Simulation summary

crystal  space group  case  functional  remark  result
m-HfO2  -  S-Cu pair (S_O–Cu_i), charge 0, spin 1/2, on the O site with 3 Hf at a mean 2.08 Å, about C1 symmetry, nucleus: Cu with 2 O at 1.98 to 2.31 Å, 1 S at 2.20 Å and 4 Hf at 2.65 to 2.84 Å, part of the defect and with the most spin  HSE06  not checked against measurements; this charge is never the stable one  ⁶³Cu quadrupole coupling constant C_Q -43.0 MHz; asymmetry parameter η 0.38
wurtzite ZnO  #186  Cu-Mg pair (Cu_Zn–Mg_Zn), charge 0, spin 1/2, about C1 symmetry, nucleus: Cu with 4 O at 1.89 to 2.04 Å, part of the defect and with the most spin  r2SCAN on HSE06 geometries  not checked against measurements  ⁶³Cu quadrupole coupling constant C_Q -132 MHz